DFT results

FeO6RuSn (No. 102), (001) surface, terminated by half a plane of FeO2, with RuO2 beneath by r2SCAN → work function φ 5.10 eV
orthorhombic Ni3Sb, (010) surface, terminated by 2 Ni, with NiSb beneath by r2SCAN → work function φ 4.60 eV
B20 rhodium silicide, (210) surface, Si-terminated, with Si beneath by r2SCAN → work function φ 4.91 eV
BaInMg2Sn (No. 129), (001) surface, Ba-terminated, with Sn beneath by r2SCAN → work function φ 1.79 eV
Al3RhY10 (No. 194), (0001) surface, Y-terminated, with 3 Y beneath by r2SCAN → work function φ 3.12 eV
Al2Bi6Ca5 (No. 55), (100) surface, Bi-terminated, with Ca (out of CaBi2), Al, Ca, Bi, Ca, Bi, 2 Bi (out of CaBi2) and Ca beneath by r²SCAN+rVV10 → work function φ 3.59 eV
COZr2 (No. 160), (0001) surface, Zr-terminated, with C beneath by r2SCAN → work function φ 4.44 eV
La6P2Se3Si (No. 12), (001) surface, La-terminated, with Se, La and Si beneath by r²SCAN+rVV10 → work function φ 2.76 eV
Br4Cs2I2Pd (No. 139), (101) surface, terminated by half a plane of I, with I beneath by r²SCAN+rVV10 → work function φ 5.76 eV
Ge2Mn5 (No. 72), (021) surface, Mn-terminated, with Mn and MnGe2 beneath by r2SCAN → work function φ 4.39 eV
C4Sc3 (No. 128), (101) surface, ScC-terminated, with C (out of ScC) and C beneath by r2SCAN → work function φ 2.93 eV
BaCu2P4 (Fddd), (010) surface, ending in 2 P over BaCu2 by r2SCAN → work function φ 3.63 eV